{"formula": "β-Ga2O3", "sg": "C2/m", "case": "N on O's site next to S on O's site, charge -1, on the O site with 4 Ga at 1.87 to 2.07 Å and the O site with 3 Ga at 1.84 to 1.94 Å, atom: N with 4 Ga at 1.85 to 1.99 Å, part of the defect", "xc": "r²SCAN ΔSCF", "remark": "such values missed their lab check", "N 1s XPS chemical shift vs. N on the O site (q = -1) [eV]": 0.03, "initial-state component of the N 1s XPS chemical shift, referenced to nitrogen substituting for oxygen in the -1 charge state [eV]": 0.11, "N 1s XPS shift due to final-state effects (referenced to nitrogen substituting for oxygen in the -1 charge state) [eV]": -0.08}
{"formula": "F migration toward the Sc-terminated (010) face of ScSi from below", "case": "c shortest, b longest, most weakly held atom of an adsorbed F layer, 5.2 atoms per nm² (3 per cell), remainder left on the surface, deeper minimum (2.15–4.3 Å) to shallower minimum (≤ 2.15 Å), both lowest-energy sites", "xc": "RPBE on rescaled rev-vdW-DF2 geometries", "remark": "not checked against measurements; not the effective barrier, as the route passes a lower minimum that would trap the atom", "transition-state energy relative to the initial state, excluding zero-point energy [eV]": 1.65}